Compound & Space group & Case & Functional & Remark & Result & expt. \\
\hline
MnCoSn$_2$ & P6/mmm, No. 191 & spins up-up-down & PBEsol & - & maximum local spin moment 2.126 μ_B; mean density of states in a window of roughly ±0.4 eV centred on E$_F$ 0.941 states/eV per atom; spin polarization around the Fermi energy -5.23 % & - \\
BaLaNiSbO$_6$ & Cm, No. 8 & - & HSE06 & - & maximum local spin moment 1.742 μ_B & - \\
GdY$_3$Cu$_2$O$_8$ & Amm2, No. 38 & +2% uniaxial strain along [010], other dimensions held & r2SCAN & - & maximum local spin moment 6.914 μ_B; ΔE vs. the undeformed cell 5.980 meV per atom; axial stress under uniaxial loading (tensile positive) 7.614 GPa & - \\
Fe9O10 & P-1 & - & MS0 & not the ground state & maximum local spin moment 3.889 μ_B & - \\
orthorhombic SrCuO$_2$ & - & -2% uniaxial strain along [010] & HSE06 & - & maximum local spin moment 0.712 μ_B; ΔE vs. the undeformed cell 2.274 meV per atom; axial stress under uniaxial loading (tensile positive) -2.630 GPa & - \\
MgNi2Cl6 & C2/m & - & HSE06 & - & maximum local spin moment 1.682 μ_B & - \\
cubic perovskite TlNiF$_3$ & - & +2% biaxial strain in the (110) plane & r2SCAN & - & maximum local spin moment 1.737 μ_B; ΔE vs. the undeformed cell 4.966 meV per atom; average in-plane normal stress (+ tensile, − compressive) 2.856 GPa & - \\
DyHO$_2$ & P2$_1$/m, No. 11 & - & PBEsol+SOC & - & maximum local spin moment 4.755 μ_B; maximum absolute local orbital moment 2.653 μ_B & ordered moment 9.4 μB (monoclinic, for Dy, 4.2 K) \\
manganese aluminum & Pm-3m, No. 221 & spins tetrahedral & HISS & - & maximum local spin moment 3.581 μ_B & MnAl (τ, P4/mmm): ordered moment 1.94 μB (for Mn) \\
VSn$_2$S$_4$Se$_2$ & Cm, No. 8 & spins ferromagnetic & HSE06+D3(BJ) & - & maximum local spin moment 1.180 μ_B & - \\
manganese fluorotitanate & Fm-3m, No. 225 & -1% biaxial strain in the (111) plane & DD-r2SCANH & - & maximum local spin moment 4.680 μ_B & - \\
MnPt$_3$O$_6$ & Cmmm, No. 65 & - & PBEsol+U & not the ground state & maximum local spin moment 4.627 μ_B & - \\